CaIrB (space group C2/m), (100) face, 10.5 Å thick by HSE => computed energy band gap 0.00 eV
Ti<sub>2</sub>Si (space group P-62m) by r²SCAN => unit-cell edge length a 6.860 Å, c lattice constant 3.459 Å, density 4.376 g cm⁻³, mean nearest-neighbor separation 2.579 Å, shortest interatomic distance d<sub>min</sub> 2.477 Å
Ag8Sn (space group I4/mmm), (001) surface, 4.1 Å film by HSE (remark: doubtful: it includes the strain energy of another functional's geometry) => γ<sub>surf</sub> 0.83 J m-2
TaMoReS<sub>6</sub> (space group Cm), atomically thin sheet, 1L by r²SCAN+D3(BJ) => E<sub>vac</sub> − E<sub>VBM</sub> 5.73 eV
Co2NiAl3 (space group P3m1), (11-20) surface, 6.7 Å film by HISS (remark: doubtful) => workfunction 4.14 eV
Sc<sub>3</sub>RhCu<sub>2</sub>Al<sub>3</sub> (space group P-62m) by r²SCAN => density 4.889 g cm⁻³, mean nearest-neighbor separation 2.634 Å, unit-cell edge length a 6.954 Å, c lattice constant 3.615 Å, average distance from Sc to its 15 nearest neighbors 3.112 Å
NbW<sub>4</sub>Mo (space group Cmm2), (100) face, 9.5 Å thick by SevenNet-0 (machine-learned potential) => γ<sub>surf</sub> 3.81 J m-2
InAl3P2As2 (space group R3m), (11-20) surface, 6.0 Å film by HSE12+SOC => electron affinity (EA) 4.69 eV
FeCoNi<sub>3</sub> (space group I4mm) by GGA-PBEsol => DOS near E<sub>F</sub> (about ±0.2 eV) 1.138 states/eV per atom, spin polarization near E<sub>F</sub> -66.08 %, Voigt–Reuss–Hill shear modulus 98.36 GPa, VRH-averaged elastic modulus E 256.9 GPa, stiffness matrix element C11 395.7 GPa, stiffness matrix element C12 93.30 GPa
Hf<sub>3</sub>Ti<sub>3</sub>Ge<sub>2</sub>Si (space group P31m), Hf<sub>Ti</sub><sup>×</sup>, 27-atom simulation cell, with respect to the elemental phases by HSE (remark: doubtful: it includes the strain energy of another functional's geometry) => defect formation enthalpy ΔH<sub>f</sub> 0.44 eV
chalcopyrite CuGaS<sub>2</sub> (space group I-42d), Na<sub>Ga</sub>, 1/8 substitution by GGA-PBEsol => energy of substitution 1.18 eV
CaAuBi<sub>2</sub> (space group I4/mmm), (100) face, 4.7 Å thick by HSE (remark: doubtful) => workfunction 3.92 eV